Simulation summary

Calculations on an O atom (neighbours Ga at 1.86 Å (which has 4 O), Ga at 1.89 Å (3 O), Zn at 1.91 Å (3 O); 2.85 Å from the defect) at an O vacancy with one H 3.8 Å away (charge -1; as H on metal; the missing O was bonded to 2 Ga and 1 Zn; the metals nearest to the vacant site are Zn at 1.7 Å, Ga at 1.8 Å, Zn at 2.1 Å, Zn at 2.4 Å and Zn at 2.8 Å) in non-crystalline Ga-Zn oxide of metal composition Ga:Zn = 1:2 with HSE06 on r2SCAN geometries (remark: such values missed their lab check; a learned potential made the glass; metals trap two of the electrons, and in HSE06 such forms are almost never as stable as charge +1) yield a quadrupole coupling C_Q of ¹⁷O of 4.21 MHz and a field-gradient asymmetry η of 0.72.